DFT results

When K4NaLiB2P4 [Cm, no. 8] (under 2 GPa pressure) is calculated with r²SCAN, the average volume per atom is 24.0 Å³ per atom.
When CoPt7Ge4 [Pm] is calculated with PBEsol, the average volume per atom is 14.7 Å³ per atom.
When Ag2ZnGeSe2Te2 [P1, no. 1] is calculated with r²SCAN, the DOS near EF (about ±0.4 eV) is 0.360 states/eV per atom.
We ran WC on MnCrP2 [P63/mmc] (on the lattice of MnWP2) and found that its magnetic moment is 0.43 Bohr magnetons per atom.
When Fe3In [P63/mmc, no. 194] is calculated with SevenNet-0 (machine-learned potential), the wavenumber of the lowest-lying optical phonon at the Brillouin zone centre (negative if imaginary) is 70.27 cm-1.
When TaWIr6 [P-6m2, no. 187] (-2% biaxial strain parallel to (0001)) is calculated with PBEsol, the DOS near EF (about ±0.2 eV) is 0.462 states/eV per atom, the strain-induced change in total energy is 29.30 meV per atom and the direction-averaged in-plane stress σip (positive for tension) is -16.76 GPa.
We ran AM05 on rock-salt BaO [Fm-3m] and found that its electron effective mass m* is 0.48 m0. When BaO (phase not stated) is measured, the electron mass is 0.86 m_e (500 to 700 K, polaron, Hall mobility).
We ran CHGNet 0.3.0+D3(BJ) (machine-learned potential) on chalcostibite copper antimony disulfide [Pnma, no. 62] (-2.4% uniaxial strain parallel to [010]) (remark: doubtful: it relaxed to a cell whose proportions differ from the given one's by over 8%) and found that its strain-induced change in total energy is 1.132 meV per atom and its axial stress under uniaxial loading (tensile positive) is -0.690 GPa.
When C4O2Se4 [P21/c, no. 14] (under 6 GPa pressure) is calculated with HSE06+D3, the mass density is 4.326 g cm⁻³, the mean distance to the closest neighbouring atom is 1.494 Å, the shortest center-to-vertex distance in the O coordination polyhedron is 1.206 Å, the longest O bond length in the first coordination shell is 1.206 Å and the ΔV/V0 is -25.61 %.
We ran PBEsol on CaBiSe2F [P4/nmm, no. 129] and found that its average volume per atom is 23.3 Å³ per atom.
We ran r²SCAN on CoIn2 [Fddd, no. 70] (+0.75% uniaxial strain parallel to [001]) (remark: doubtful: the average over energy may be far from the value at the Fermi level itself, and can even change the other way) and found that its DOS near EF (about ±0.4 eV) is 0.864 states/eV per atom.
When HfTa3Si2Ge2 [Pm] is calculated with PET-MAD-S 1.6 (machine-learned potential), the formation energy from the elements is -0.41 eV atom⁻¹.
When RbAlP [C2/m] (+1.6% uniaxial strain along [010], other dimensions held) is calculated with PET-OMAD-S (machine-learned potential), the strain-induced change in total energy is 1.292 meV per atom and the axial stress under uniaxial loading (tensile positive) is 1.032 GPa.
When HfWS2Se2 [P-3m1, no. 164] is calculated with HSE06 (remark: doubtful: it includes the strain energy of another functional's geometry), the formation energy from the elements is -0.95 eV atom⁻¹.
When CsRbK2Pt2Te4 [C2] (-0.5% biaxial strain in the (010) plane) is calculated with r²SCAN, the strain-induced change in total energy is 0.378 meV per atom and the direction-averaged in-plane stress σip (positive for tension) is -0.348 GPa.
We ran MACE-MPA-0 (machine-learned potential) on CaZn5O6 [P3m1, no. 156] and found that its elastic tensor component C44 is 3.42 GPa and its ν (Hill average) is 0.433.
We ran BEEF-vdW on ZrSnS2Te2 [P-3m1] (remark: without LO-TO splitting) and found that its highest optical phonon frequency at Γ is 283 cm-1.
We ran r²SCAN on TaAs [I41md] (+3.6% shear strain between [110] and [001]) and found that its calculated band gap is 0.00 eV.
When In3AsSb2 [P-3m1] (P-3m1 order with 17% unlike pairs) is calculated with PBEsol, the DOS near EF (about ±0.4 eV) is 0.526 states/eV per atom and the total energy minus that of the P-3m1 configuration in which 33% of pairs are unlike is 0.406 meV per atom.
When IrCu5 [R32, no. 155] is calculated with r2SCAN+rVV10, the formation energy from the elements is 0.08 eV atom⁻¹.
We ran r2SCAN+SOC on Sr2Au2InGa5 [C2, no. 5] and found that its DOS near EF (about ±0.2 eV) is 0.361 states/eV per atom.
We ran r²SCAN on Ni2CoPb [F-43m] (on the lattice of Ni2CoSn) and found that its magnetic moment is 0.52 Bohr magnetons per atom.
We ran HSE06 on CoPd4In3 [P2/m, no. 10] and found that its magnetic moment is 0.00 Bohr magnetons per atom.
When Ti3MoCu2 [P-3m1] is calculated with PBEsol, the DOS near EF (about ±0.2 eV) is 1.085 states/eV per atom.